compound  space group  system  theory  E_ads(H) from BEEF-vdW [eV]
Hf5S8  R-3m  (01-12) surface, slab: large  BEEF-vdW, on RPBE's structures  0.07